Crystal	System	Functional	Remark	Thermodynamic charge-state transition energy (+3/+2) measured from the valence band top of amorphous InGaZnO$_4$ [eV]	Thermodynamic charge-state transition energy (+2/+1) measured from the valence band top of amorphous InGaZnO$_4$ [eV]	Thermodynamic charge-state transition energy (+2/0) measured from the valence band top of amorphous InGaZnO$_4$ [eV]	Thermodynamic charge-state transition energy (+1/0) measured from the valence band top of amorphous InGaZnO$_4$ [eV]
N on O's site with added H near the interface of amorphous SiO2 on amorphous InGaZnO4 (model 2)	1.8 Å into the amorphous SiO2 from interface 1	TASK	one site in one model; one charge is only metastable; the passivant doesn't stay bonded at the defect; the same calculation in HSE06 missed its lab check	-0.32	-0.10	-0.33	-0.55